Q: What does r²SCAN give for Ta₂₇Se₈S₄ (C2/m)?
A: The mass per unit volume is 12.52 g/cm^3, the decomposition energy (negative if stable) is 30 meV atom⁻¹, the cohesive energy of the solid is 6.86 eV/atom and the Fermi-level density of states is 0.46 per eV per atom.

Q: What does r²SCAN give for Os₃CoSi₄ (Im3̄m)?
A: The volume is 12 Å³ per atom.

Q: What does HSE give for ordered Zr₀.₂₅Ti₀.₇₅O₂ (C2/c)?
A: The calculated E_g (direct) is 4.02 eV.

Task: estimate the r²SCAN result for the (001) surface of ReW₇Si₄ (P4/mmm) (remark: on the second side of (001), nearest to Si).
Answer: E_a(H₂O* dissociation, r2SCAN) 0.12 eV and DFT-r2SCAN transition-state energy for bond cleavage in H₂O -0.53 eV